Calculated properties

Li5CoN4 (space group P4/m) by r2SCAN → elastic shear modulus 96 GPa, Young modulus 226 GPa
Ca2CuZn2P3 (space group No. 194) by r2SCAN → elastic shear modulus 53 GPa, Young modulus 129 GPa
FeTaN2 (space group No. 194) by r2SCAN → elastic shear modulus 158 GPa, Young modulus 401 GPa
TiGeO4 (space group No. 14) by r2SCAN → elastic shear modulus 131 GPa, Young modulus 333 GPa
LaAuO2 (space group P63/mmc) by r2SCAN → elastic shear modulus 18.3 GPa, Young modulus 51.9 GPa
Hf4Ru7As6 (space group No. 11) by r2SCAN → elastic shear modulus 77 GPa, Young modulus 202 GPa
Cu2ZnGeTeS3 (space group No. 8) by r2SCAN → elastic shear modulus 33 GPa, Young modulus 86 GPa
Ba5Rh2Pd2Ge4H5F (space group No. 119) by PBEsol → elastic shear modulus 23 GPa, Young modulus 60 GPa
Fe3Ge2O8 (space group P21/c) by r²SCAN+U → elastic shear modulus 69 GPa, Young modulus 177 GPa
SrPbSe2 (space group No. 166) by r²SCAN+rVV10 → elastic shear modulus 29 GPa, Young modulus 73 GPa
ordered Ga0.5Al0.5Sb (space group No. 122) by r²SCAN+rVV10 → elastic shear modulus 33 GPa, Young modulus 84 GPa
Th2C3 (space group No. 220) by r2SCAN → elastic shear modulus 87 GPa, Young modulus 219 GPa
ordered Ta0.5Nb0.5Po3 (space group No. 38) by r²SCAN+rVV10 → elastic shear modulus 23 GPa, Young modulus 59 GPa
TeSe2 (space group P-1) by r2SCAN → elastic shear modulus 10 GPa, Young modulus 24 GPa
KNa3InGa3BiSb15 (space group No. 6) by r²SCAN+rVV10 → elastic shear modulus 15 GPa, Young modulus 38 GPa
SmMnGa (space group Pnma) by r2SCAN → elastic shear modulus 48 GPa, Young modulus 116 GPa
MgCuSn (space group No. 216) by r2SCAN → elastic shear modulus 39 GPa, Young modulus 100 GPa
CdGaAsS (space group Pmm2) by r2SCAN → elastic shear modulus 29 GPa, Young modulus 75 GPa
LaYIn2Bi4 (space group No. 6) by r²SCAN+rVV10 → elastic shear modulus 31 GPa, Young modulus 78 GPa
HfNb2Sn (space group No. 131) by r2SCAN → elastic shear modulus 41 GPa, Young modulus 111 GPa
CuGa3P2S2 (space group No. 6) by r2SCAN → elastic shear modulus 47 GPa, Young modulus 119 GPa
Al2WSi2O3N4 (space group No. 156) by r2SCAN → elastic shear modulus 63 GPa, Young modulus 157 GPa
Li5Sc4NbRh4HgSn5 (space group No. 82) by r2SCAN → elastic shear modulus 60 GPa, Young modulus 151 GPa
Sr2RuC18H18Cl6 (space group No. 147) by r²SCAN+rVV10 → elastic shear modulus 33 GPa, Young modulus 79 GPa